Calculated properties

According to r2SCAN molecular dynamics, the recoil ejection of MoF from the surface of initially clean Mo(100) with 5.1 F atoms added per nm² (kick along the outward normal to the group MoF as a whole with ligands that it shared with its neighbours, which has 9 Mo-Mo and 1 F-Mo bonds to the surface and whose Mo lies 1.48 Å below the highest atom, 0.79 nm² cell at 0 K, one trajectory after a recoil of 7.331 eV) has a net spin moment inside the atomic spheres of the MoF at 186.34 fs of 3.97 Bohr magnetons and a net spin moment inside the atomic spheres of the MoF at 238.65 fs of 4.00 Bohr magnetons.